[r2SCAN] In4AlP4Sb in Imm2: V/N = 26 Å³ per atom
[HSEsol] BiSF in P3m1: calculated E_g^dir = 2.143 eV
[PET-OMat-S (machine-learned potential)] AuFe2Nb3 in P4/mmm: formation energy per atom = 0.0 eV atom⁻¹
[sX-LDA] H2K2Te in C2/c: average electron effective mass = 0.47 mₑ
[r2SCAN] Sr3Ga3Ge2NbO14 in P321: average electron effective mass = 0.70 mₑ
[PBEsol] GeLi2MgTe4 in I-4: harmonic mean of the directional hole effective masses = 0.373 mₑ, Hill-averaged shear modulus G_H = 8.74 GPa, E_Hill = 23.63 GPa, elastic stiffness constant C11 = 34.21 GPa, elastic stiffness constant C12 = 20.64 GPa
[r2SCAN] GeS4Si in I-4, -1% biaxial strain in the (100) plane: average electron effective mass = 0.90 mₑ
[r2SCAN] AuTa4 in Fmmm: crystal density = 17.11 g/cm3, ⟨d_NN⟩ = 2.836 Å, length of lattice vector a = 3.453 Å, lattice parameter b = 4.560 Å, c = 22.70 Å, ⟨d⟩ from the Au site to its 12 NNs = 2.979 Å
[LDA] Cs5AuO2Te in P4/mmm: formation energy per atom = -1.2 eV atom⁻¹
[BEEF-vdW] TaZr3Co4 in Pmmm (remark: doubtful: it includes the strain energy of another functional's geometry): formation energy per atom = -0.2 eV atom⁻¹
[r2SCAN] Fe5Pb in P-3m1: V/N = 14 Å³ per atom
[PBEsol] C5NbSi3Ta in P3m1, +1% uniaxial strain along [1-100]: V/N = 12 Å³ per atom
[r2SCAN] CFe2V in Pna21, -1.5% uniaxial strain along [100] (remark: doubtful): total magnetic moment per atom = 0.8 μB per atom
[PBEsol] CoGeRuZr in P42/mmc: total magnetic moment per atom = 0.2 μB per atom
[PBEsol] Bi2CaLi2Na2 in R-3m: B_0 = 26 GPa
[mBEEF] C16H24B2P2 in P-1, at 0.5 GPa: average electron effective mass = 2.24 mₑ
[BEEF-vdW] Ba2CoNNa in P4/mmm: V/N = 26 Å³ per atom
[PBEsol] Fe6Ga2N in P4/mmm, +2.4% biaxial strain in the (001) plane: V/N = 11 Å³ per atom
[PBE0] K2PdS2 in Cmc21: calculated E_g^dir = 3.449 eV
[LDA+U] Ba2MnS6U in Fm-3m, +1% uniaxial strain along [110]: total magnetic moment per atom = 0.5 μB per atom
[EAM (force field)] Co2MgZr in Fm-3m, +4.5% biaxial strain in the (110) plane: E_strain = 36.63 meV/atom, average in-plane normal stress (+ tensile, − compressive) = 7.227 GPa
[PBEsol] Ca2Ni3P in R-3m: formation energy per atom = -0.5 eV atom⁻¹
[PET-OMAD-S (machine-learned potential)] LiCdBi in Cmcm (remark: doubtful: it includes the strain energy of another functional's geometry): formation energy per atom = -0.1 eV atom⁻¹
[PBEsol] Pt4Si3Sr2 in I-4m2, -2% biaxial strain in the (100) plane: reflectivity at 589 nm = 49.16 %, refractive index at a wavelength of 589 nm = 2.666, k (589 nm) = 2.745, refractive index at a wavelength of 193 nm = 1.536, k (193 nm) = 1.554
[HISS] Ni7Ge in P-6m2, +1.2% biaxial strain in the (0001) plane (remark: doubtful: the cell isn't fully relaxed): total magnetic moment per atom = 0.6 μB per atom
[GAM] Be3MgSeTe3 in Amm2 (remark: doubtful: it includes the strain energy of another functional's geometry): formation energy per atom = 0.1 eV atom⁻¹
[PBEsol] Au3In2 in P-3m1, -0.8% biaxial strain in the (10-10) plane: V/N = 21 Å³ per atom
[r2SCAN+rVV10] CGe8Pb in R3m (remark: doubtful: the k-mesh, or the interpolation on it, may be too coarse): density of states within about 0.2 eV of the Fermi energy = 0.079 states/eV per atom
[PBEsol] CoPt2Pd2 in I4/mmm: total magnetic moment per atom = 0.6 μB per atom
[revTPSS] Ge6SSeTe4 in P-3m1 (remark: doubtful: the gap is so narrow that the bands may be inverted): harmonic mean of the directional hole effective masses = 0.027 mₑ
[PET-OMat-S (machine-learned potential)] GaTiZnZr in I-4m2: V/N = 17 Å³ per atom
[r2SCAN] AuLu2Mg3Rh2Y in Amm2: V/N = 21 Å³ per atom